First-principles data

C<sub>3</sub>CsN<sub>3</sub>Ni in C2
functional: r²SCAN
calculated lowest direct bandgap: 3.05 eV